First-principles data

We ran GGA-PBE on a sheet of AlGaTeSe (remark: doubtful: the cell and its end members may not have kept one structure) and found that its ΔE_mix vs. isostructural 2D Al2TeSe and 2D Ga2TeSe is -6.069 meV/atom.
When a nanosheet of AlGa3Te2Se2 is calculated with vdW-DF2 (remark: doubtful: it includes the strain energy of another functional's geometry), the ΔE_mix vs. isostructural 2D Al2TeSe and 2D Ga2TeSe is 9.389 meV/atom.
When a sheet of Al3GaTe2Se2 is calculated with r²SCAN (remark: doubtful: it includes the strain energy of another functional's geometry), the ΔE_mix vs. isostructural 2D Al2TeSe and 2D Ga2TeSe is 11.06 meV/atom.
When a sheet of Al4Ga2Te3Se3 is calculated with GGA-PBE (remark: doubtful: the cell and its end members may not have kept one structure), the ΔE_mix vs. isostructural 2D Al2TeSe and 2D Ga2TeSe is -10.54 meV/atom.